* monoclinic HfO₂, defect pair of Ti incorporated on the Hf sublattice and a Li interstitial, charge +1, atom: Li with 5 O at 1.84 to 2.13 Å, 1 Ti at 2.37 Å and 2 Hf at 2.65 to 2.84 Å, part of the defect: r2SCAN net Bader charge on Li in the ground state 0.83 e
* Li_Ru in a-Ru₇₀Ta₃₀, mean over sites: r2SCAN (remark: a learned potential made the glass) QB(Li) 0.82 e, Bader atomic volume of Li 2.7 Å^3, local magnetic moment of Li 0 μB, distance from Li to its nearest neighbor 2.44 Å
* ZrSi2 (space group Cmcm), Li migration by the vacancy mechanism, on Si's site, paired with a vacancy of Si, axes c < a < b: r2SCAN QB(Li, TS) from Bader charge analysis 0.81 e, magnetic moment of Li at the transition state 0 μB, V_rel (saddle point) 0.1 Å^3, minimum Li-Si distance at the transition state 2.42 Å, minimum Li-Zr distance at the transition state 2.73 Å
* Pd₂Si (space group P-62m), Li interstitial: r2SCAN net Bader charge of lithium 0.84 e, magnetic moment on the Li atom 0 μB, defect relaxation volume 12.9 Å^3, minimum Li-Pd distance 2.43 Å, minimum Li-Si distance 2.56 Å